Simulation summary

Formula & Space group & Case & Theory & Remark & Result \\
\hline
chalcopyrite BeGeAs2 & - & Te-on-As substitution, 1 of 20 replaced & LDA & doubtful: it includes the strain energy of another functional's geometry & ΔE_sub 1.04 eV \\
(100)-oriented Ba3Al2Ge2 surface & Immm, orthorhombic & d_slab = 8.6 Å & PBEsol & - & theoretical energy band gap 0.00 eV \\
Hf2NiGe2 & C2/m & (010) surface, 7.8 Å film & HSE06 & - & DOS near E_F (about ±0.2 eV) 0.559 states/eV per atom \\
(110)-oriented WRu2Ga surface & P4/mmm, tetragonal & d_slab = 8.4 Å & PBEsol & - & DOS near E_F (about ±0.2 eV) 0.730 states/eV per atom \\
Sc2CoNiGa10 & P4/mmm, tetragonal & neutral Sc-on-Ga antisite (next to 2 Co, 7 Ga and 2 Sc), 28-atom cell, chemical potentials of the pure elements & MS1 & doubtful: it includes the strain energy of another functional's geometry & E_f 0.19 eV \\
V2MoAl & P42/mmc & - & MVS & - & DOS near E_F (about ±0.4 eV) 1.138 states/eV per atom \\
KB3H8 & P21/m & C substituting for B (4-fold site), 1 in 12 & mBJ & - & total magnetic moment per cell 1 Bohr magnetons; max. atomic spin moment m_s 0.280 Bohr magnetons \\
Ta4Cr2C3 & P3m1, trigonal & W-on-Ta substitution (site 4 of 4), 1 of 16 replaced & AM05 & - & DOS near E_F (about ±0.4 eV) 0.451 states/eV per atom \\
CdZnS2 & I-4m2, tetragonal & Se-on-S substitution (next to 2 Cd and 2 Zn), 1 of 16 replaced & PBEsol & - & ΔE_sub 0.28 eV \\
C15 TaV2 & Fd-3m, cubic & Na-on-Ta substitution, 1 of 8 replaced & r2SCAN & - & lattice constant a 7.163 Å; mean distance between the dopant and its 16 nearest neighbours 3.098 Å; relative change in volume per atom 2.337 % \\
Sc3In3Ga2N8 & C2/m, monoclinic & neutral In-on-Sc antisite (site 2 of 2), 48-atom cell, chemical potentials of the pure elements & r2SCAN+D3(BJ)-ATM & - & E_f 4.49 eV \\
CaNi3O4 & Pm-3n & - & r2SCAN+rVV10 & - & DOS near E_F (about ±0.4 eV) 0.284 states/eV per atom \\